Computed values

Ag9ZnAl2 (P4/mmm), Pt substituting for Ag (site 3 of 4), 1 in 18 / MGGAC / mean density of states in a window of roughly ±0.4 eV centred on E_F: 0.296 states/eV per atom
Zr4Cd2O (P-1) / HSE12s / computed bandgap energy: 0.00 eV
Au3In4 (C2/m), neutral B interstitial, 28-atom cell / HISS / mean density of states in a window of roughly ±0.4 eV centred on E_F: 0.289 states/eV per atom
Mg₇O₈Zn (R3̄m) / mBJ / computed widest gap in the density of states around E_F: 5.442 eV / computed energy separation between the highest filled and lowest empty states: 5.442 eV
Ag₂Cu₇ (C2/m), (1 0 0) slab, 20.8 Å thick film / DFT-PBEsol / mean density of states in a window of roughly ±0.2 eV centred on E_F: 0.288 states/eV per atom
Cs2MgCl4 (I4/mmm) / DFT (LDA) (remark: doubtful: it includes the strain energy of another functional's geometry) / formation enthalpy: -2.18 eV per atom
CaIrY (F4̄3m), (1 1 0) slab, 21.4 Å thick film / DFT-r2SCAN / surface energy γ: 0.97 J/m²
Au₄Ca₅In (P4/mmm) / DFT-r2SCAN / mean density of states in a window of roughly ±0.2 eV centred on E_F: 0.574 states/eV per atom
Sc3Hf2N4 (C2/m), (001) surface, 6.7 Å film / r2SCAN+SOC / mean density of states in a window of roughly ±0.2 eV centred on E_F: 0.591 states/eV per atom
HfMgPd₂ (P6₃/mmc), Cu on the Pd site, 1 out of 16 / PET-MAD-S 1.6 (machine-learned potential) / substitutional energy: 1.04 eV
B₂Co₃Mn (Fmm2) / SOGGA / mean density of states in a window of roughly ±0.4 eV centred on E_F: 0.868 states/eV per atom / electron spin polarization in an energy window around E_F: -21.27 % / maximum local spin moment: 2.236 μ_B
Be₂Se₅Zn₃ (R3m), (112̄0) slab, 5.8 Å thick film / DFT-r2SCAN / surface energy γ: 0.44 J/m²